DFT results

- α-aluminium oxide (No. 167), niobium dopant on an aluminum site (Nb_Al), charge 0, spin 1, about C3 symmetry, nucleus: Al with 6 O at 1.84 to 2.01 Å, 2.78 Å from the atom with the most spin: DD-PBE0 on HSE06 geometries (remark: the isotropic part lacks core polarization) isotropic component of the aluminum-27 hyperfine interaction -1.32 MHz, ²⁷Al dipolar hyperfine coupling b (A∥ = a_iso + 2b) 0.61 MHz
- aluminium nitride, hafnium-germanium pair (Hf_Al–Ge_Al), charge -1, spin 1/2, about Cs symmetry, nucleus: Al with 4 N at 1.86 to 1.90 Å, 3.33 Å from the atom with the most spin, mean of 2 alike: PBEsol on HSE06 geometries (remark: the isotropic part lacks core polarization) isotropic component of the aluminum-27 hyperfine interaction 27.1 MHz, ²⁷Al dipolar hyperfine coupling b (A∥ = a_iso + 2b) 1.46 MHz